Computed values

Compound; Space group; Case; Method; Remark; Result
bare Ir(111) surface; -; Br atom (bonded to Ti) of intact adsorbed TiBr4, coverage = 0.98/nm2; r2SCAN on r2SCAN+rVV10 geometries; -; "atoms-in-molecules (AIM) charge on Br in the ground state -0.52 e; Bader charge on Br in the core-hole state, including the charge of the hole 0.05 e; Bader electron gain ΔN of the adsorbate in response to core ionization (overestimates the transferred charge) 0.68"
α-cristobalite SiO2(101) with 4.9 single silanols per nm²; -; "band of the antisymmetric Hf-N stretch of N bonded to two C and Hf (mixed with the rock of CH3 bonded to N; symmetric N-C stretch of CH3 bonded to N; one mode per cell) at the reacting site after the step Zn-O-H* + Hf(NMe2)4 → Zn-O-Hf(NMe2)3* + HNMe2 (earlier: ZnMe2 binds at O-H and loses Me as CH4, then H2O replaces the grafted group's Me with OH, releasing CH4), 1.6 nm² cell"; r2SCAN+rVV10; "such values missed their lab check in r2SCAN+rVV10; the product may have lower forms"; "harmonic frequency 542 cm^-1; harmonic wavenumber with deuterium substituted for hydrogen 484 cm^-1"
Si2CN4 (silicon carbodiimide nitride); Aea2; rhenium substituting for carbon; r2SCAN with HSE06 band edges; such peaks were too low in GaN; free-to-bound emission peak (radiative electron capture, initial q = 0) 2.26 eV
pristine Ru(0001); -; "band of the C-O stretch of CO bonded to W (the lower in wavenumber of 2 such; 2 modes per cell) at the reacting site after the step W(CO)6 → W(CO)5* + CO*, supercell cross-section 1.0 nm²"; PBEsol; the product may have lower forms; d_avg of the bonds involved in the stretching mode 1.153 Å
zircon (ZrSiO4); -; oxygen–silicon divacancy, charge -1, spin 1/2, about C1 symmetry, nucleus: Zr with 8 O at 2.07 to 2.28 Å, 2.07 Å from the atom with the most spin; HSE06; "this charge is never the stable one; the isotropic part is numerically unsure by about 3 MHz; the isotropic part lacks core polarization"; "⁹¹Zr hyperfine interaction tensor eigenvalue closest to zero -2.78 MHz; intermediate-magnitude principal value of the ⁹¹Zr hyperfine tensor 6.11 MHz; A(⁹¹Zr) principal value (largest in magnitude) 6.23 MHz"
monoclinic hafnia; P2_1/c; defect pair of strontium substituting for hafnium and titanium substituting for hafnium, most stable geometry for each charge state; DD-r2SCAN; "the pair may not be bound; the supercell may bias an open shell's anisotropy; not checked against measurements"; "lowest diagonal component of the elastic dipole tensor in its principal axes, for charge state -3 and a Fermi level at the valence band edge (positive if it swells the crystal) 13.0 eV; elastic dipole P_mid (intermediate eigenvalue, positive for outward expansion of the crystal), charge -3, EF = VBM 15.9 eV; largest elastic dipole eigenvalue at charge -3, Fermi energy at the valence-band maximum (positive if the lattice expands) 33.6 eV"
silicon-I; -; defect pair of a substitutional carbon dopant and iron at an interstitial site, N↑ − N↓ equivalent to 3 μB at q = +1 and 2 μB at q = 0, higher-lying local minimum at q = 0; r2SCAN; "the pair isn't bound at some charges; such values missed their lab check"; "FWHM at 0 K of the luminescence from electron capture by a centre of charge +1 0.09 eV; photoluminescence linewidth at 0 K for recombination of a valence-band hole with the defect in charge state 0 0.13 eV"
rutile stannic oxide; P4_2/mnm; defect pair of aluminum substituting for tin and aluminum substituting for tin, most stable geometry for each charge state; HSE06; "the pair may not be bound; not checked against measurements"; "lowest diagonal component of the elastic dipole tensor in its principal axes, for charge state -2 and a Fermi level at the valence band edge (positive if it swells the crystal) -26.3 eV; elastic dipole P_mid (intermediate eigenvalue, positive for outward expansion of the crystal), charge -2, EF = VBM -16.7 eV; largest elastic dipole eigenvalue at charge -2, Fermi energy at the valence-band maximum (positive if the lattice expands) -15.7 eV"
Si_Hf substitutional defect near the interface of Hf0.5Zr0.5O2(100) in its orthorhombic phase on amorphous SiO2; -; 6.3 Å into orthorhombic Hf0.5Zr0.5O2 from interface 1, site bonded to 7 O; TASK; "one site in one model; a metastable level in HSE06; involves a charge at which the stack's own anions bond to each other; the same calculation in HSE06 missed its lab check"; Et − EV (+2/+1, o-Hf0.5Zr0.5O2) 0.25 eV
restructured bare β-Si3N4(0001) surface; -; one impact of a neutral 25 eV C atom, 0 K slab, normal-incidence trajectory whose line lies 1.78 Å from N 0.8 Å under the top and 0.46 Å from Si 1.9 Å under the top, taken at the projectile's force maximum; RPBE on r2SCAN geometries; "not checked against measurements; one trajectory, not a mean"; E_pot relative to the resting slab plus the isolated projectile 16.44 eV
reaction (EtCp)* → cyclo[C(CH2CH2)CHCHCHCH]* + H* on Al/Ru-terminated RuAl(110); -; -; optB88-vdW//rev-vdW-DF2; the same calculation in rev-vdW-DF2 missed its lab check; activation energy from the adsorbed reactant 0.60 eV
4H-silicon carbide; -; defect pair of boron substituting for carbon and magnesium substituting for silicon, 4H polytype, charge -2, spin 1/2, on the quasi-cubic site of C and the quasi-cubic site of Si, about C3v symmetry, nucleus: C with 4 Si at 1.89 to 1.91 Å, 5.23 Å from the atom with the most spin; r2SCAN on HSE06 geometries; in a test radical the isotropic part was over 25% off the all-electron value; "isotropic HFCC for ¹³C 8.14 MHz; anisotropic ¹³C HFC A_aniso (A∥ = A_iso + 2A_aniso) 0.16 MHz"